Simulation summary

| formula | space group | system | functional | remark | result |
|---|---|---|---|---|---|
| O2 adsorbed on fluorinated rutile TiO2(110), with 5.2 terminal F and 5.2 bridging F per nm² | - | coverage 0.87 per nm², intact | RPBE-D3//r2SCAN+rVV10 | not checked against measurements; depends on the slab's thickness; the surface is metastable, as it has a lower form | adsorption energy (negative if bound) -0.08 eV |
| Ge(100)-(2×1), with one H on each dimer atom | - | etch step (*Ge)2(*GeH)GeH + H2O(g) + H2O(g) → (*Ge)2GeH(OH) + *GeH2 + H2O(g) (H2O breaking the Ge-Ge dimer bond, with a second H2O as the proton's relay), 1.28 nm² cell | transition-state theory on HSE06-D3(BJ)//r2SCAN+rVV10 | r2SCAN+rVV10 missed its lab check on barriers | log10 of the rate constant of crossing the barrier in s⁻¹ (from the adsorbed state, 25 °C) -8.4; log10 of the rate constant of crossing the barrier in s⁻¹ (from the adsorbed state, 250 °C) 0.0; log10 of the rate constant of crossing the barrier in s⁻¹ (from the adsorbed state, 600 °C) 4.3 |
| C2H5* decomposition to CH3* + CH2* on an Si-terminated IrSi(011) slab with axes labelled so that b < a < c | - | - | rev-vdW-DF2 | this method missed its lab check | activation barrier from the adsorbed reactant 1.97 eV |
| reaction CH3C(C)C(CH2)CH3* → CH3C(C)C(CH)CH3* + H* on Ru/Si-terminated CsCl-type RuSi(110) | - | - | harmonic transition-state theory on optB88-vdW//rev-vdW-DF2 | the same calculation in rev-vdW-DF2 missed its lab check on barriers | log10 of the forward rate constant in s⁻¹ (200 °C) 5.4; log10 of the forward rate constant in s⁻¹ (300 °C) 6.8; log10 of the forward rate constant in s⁻¹ (400 °C) 7.9; log10 of the backward rate constant in s⁻¹ (300 °C, per site at unit coverages) 9.7 |
| Ru | P63/mmc | Pd on Ru's site at the prismatic ⟨a⟩ edge dislocation, Burgers vector 1/3⟨11-20⟩, line along [0001], glide plane (1-100), one defect per 8.5 Å of line | PBEsol | - | distance from Pd to its nearest atom (in the bulk) 2.66 Å; Löwdin charge of Pd (in the bulk) 0.30 e |
| CrB-type AlHf | Cmcm | - | r²SCAN | not checked against measurements | electron-phonon coupling constant λ 0.439; transport electron-phonon coupling constant λ_tr (along a) 0.576; transport electron-phonon coupling constant λ_tr (along b) 0.465; transport electron-phonon coupling constant λ_tr (along c) 0.458; logarithmic average phonon energy ω_log 13.4 meV |
| Mo on Si's site in a stack of amorphous SiO2 between Mo(110) electrodes with 1.8 more O per nm² | - | 2.4 Å from the electrode's outer plane at interface 1, at a site bonded to 4 O, 8.9×10¹³ per cm² | LAK | one site in one model; includes another atom's leaving its site; includes a wider rearrangement of the stack; only its sign was checked against measurements | shift of the electron barrier (positive if the effective work function rises) 0.32 eV |
| NiSi(010) (clean surface, Pnma indexing, b = shortest axis) | - | surface Si atom (bonded to 4 Ni and Si, and to F of the adsorbate; 0.1 Å above the adsorbate-free surface's top heavy atom) beside reacted SiMe3F (split into C3H9Si (on Si) and F (on Si)), adsorbed at an areal density of 0.89/nm² | RPBE ΔSCF on r2SCAN+rVV10 geometries | its lab check passed, but had no case like this; the thin slab distorts; the surface is metastable, as it has a lower form; other products may be lower | core-level Si 2p3/2 binding energy (from the Fermi level, calibrated to one measured line) 100.12 eV; core-level Si 2p3/2 binding-energy shift (relative to the substrate's own line) 0.44 eV |
| titanium nitride (TiN) | Fm-3m | Co(i) migration | RPBE on r2SCAN geometries | not checked against measurements | migration barrier (in all three dimensions) 1.01 eV; solution energy at the highest saddle (against bulk Co) 6.78 eV |
| gas-phase dissociative ionization e⁻ + MoO2MeCl → MoO2Me⁺ + Cl + 2 e⁻ | - | - | CCSD(T)//ωB97X-D3(BJ) | not checked against measurements; some of this molecule's thresholds have a large triples correction | thermochemical threshold energy at 0 K 13.02 eV |
| Ca-substituted polar orthorhombic HfO2 with Ca on 3.12% of cation sites and 1.56% of the O sites vacant to compensate it | - | (001) film, equibiaxial strain 0%, one SQS realization (Hf31CaO63), lowest unconstrained path found for polarization switching in 32 f.u. | r²SCAN | not checked against measurements; the path passes a structure below both polar states | switching barrier 35.4 meV per formula unit |
| amorphous Al2O3 film surface with an areal OH density of 7.2/nm² | - | reaction C4H4N* + H* → pyrrole at a full inhibitor layer of pyrrole (bound by pyrrole + OH* → C4H4N* + H2O; 2.7 per nm²), surface cell area 1.11 nm² | transition-state theory on HSE06-D3(BJ)//r2SCAN+rVV10 | r2SCAN+rVV10 missed its lab check on layers' densities and losses; one patch of a glass that a learned potential made; the slab has a lower form | Arrhenius activation energy of the forward reaction (250 °C) 0.56 eV; log10 of the rate constant of the forward reaction in s⁻¹ (250 °C) 7.7; log10 of the reverse rate constant in s⁻¹ (250 °C) 6.1; Arrhenius activation energy of desorption of the gaseous product (250 °C) 0.58 eV; log10 of the rate constant of desorption of the gaseous product in s⁻¹ (250 °C) 10.2 |
| regular Ga-O bond near the interface of amorphous SiO2 on β-Ga2O3(-201) | - | 0.0 Å into the β-Ga2O3 from interface 1, total charge 0, reaction: Ga-O + H2 → Ga-H + H-O | r2SCAN + transition-state theory with a kT/h prefactor | one path at one site in one model; the bonds that change differ from those named; not checked against measurements | log10 of the zero-point-corrected reverse rate per second (at 125 °C) 1.6; log10 of the zero-point-corrected reverse rate per second (at 400 °C) 6.4 |
| Al | Fm-3m | Sn substituting for Al at an intrinsic stacking fault (ISF) on (111) | r2SCAN (VASP) | not checked against measurements | segregation energy (on the site nearest the fault plane, negative if bound) -0.075 eV |
| Cu2O(100) with 5.6 bridging OH per 100 Å² (model for the native oxide on copper) | - | reaction O-[C6H11]* + Hf(NMe2)4 → O-Hf(NMe2)3* + [C6H11]NMe2 (Hf(NMe2)4 = tetrakis(dimethylamido)hafnium) at a full inhibitor layer of 3-hexyne (bound by hexyne + H* → C6H11*; 2.8 per nm²), surface cell area 1.43 nm² | rev-vdW-DF2//r2SCAN+rVV10 | not checked against measurements | reaction energy (from the separated reactants to the adsorbed products) 2.56 eV; reaction energy (from the separated reactants to the separated products) -0.40 eV |
| gaseous GaF2I | - | - | r2SCAN+rVV10 | - | dimerisation energy (per dimer, negative if bound) -1.79 eV |